formula	symmetry	case	method	result
chalcopyrite silver aluminium sulfide	I-42d	temp. 300 K	r2SCAN	lattice thermal conductivity (kL) 1.2 W/(m·K); lattice contribution to thermal conductivity in the isotopically pure limit 1.2 W/(m·K); κL at 100 nm grain size 0.95 W/(m·K); lattice heat diffusivity 0.72 mm²/s; isochoric volumetric heat capacity 1.71 MJ/(m³ K); anharmonic phonon linewidth as a percentage of phonon frequency (weighted by heat capacity) 4.3
Tb2OSeF2	P63/m	at 600 K	r2SCAN	lattice contribution to the thermal conductivity parallel to a 1.2 W/(m·K); κL along b 1.2 W/(m·K); phonon thermal conductivity parallel to c 3.1 W/(m·K)